Calculated properties

According to r2SCAN, BeCdSnPbP4 in I-4, no. 82 (remark: doubtful: the gap is so narrow that the bands may be inverted) has an electron band mass of 0.19 mₑ. According to r2SCAN+D3(BJ), C6H8O4 in P1, no. 1 (remark: doubtful) has a hole conductivity effective mass (directional harmonic mean) of 4.975 mₑ. According to r2SCAN, the Al-W compound AlW3 in Immm, no. 71 has an a-axis lattice constant of 3.199 Å, a b lattice parameter of 4.433 Å, a length of lattice vector c of 8.793 Å, a calculated density of 15.41 g cm⁻³ and an average distance from each atom to its closest neighbor of 2.678 Å. According to PBEsol, Tl2PdF3Br in Amm2, no. 38 (+4.5% shear, axes [001] and [100]) has a hole conductivity effective mass (directional harmonic mean) of 0.866 mₑ, an E_strain of 0.949 meV atom⁻¹ and a shearing stress of 0.297 GPa. At the LDA level, the Ti-V-Mo compound Ti2VMo2 in R-3m, no. 166 shows a density of states within about 0.2 eV of the Fermi energy of 1.294 states/eV per atom. According to HSE06, Ag2CdSnSe4 in Aem2 (remark: doubtful: it includes the strain energy of another functional's geometry) has a ΔHf of -0.36 eV/atom. As measured, Ag2CdSnSe4 (orthorhombic, Cmc21) has a formation enthalpy of -300.8 kJ/mol (298 K, EMF). According to WC, AgAlO2 in P63/mmc (+1.2% shear strain between [11-20] and [1-100]) has an E_strain of 0.548 meV atom⁻¹ and a shearing stress of 1.331 GPa. At the HSE06 level, the strontium gallium arsenide Sr3Ga2As4 in C2/c, no. 15 ((100) plane strained biaxially by -1.6%) shows a volume per atom of 26.5 Å³/atom.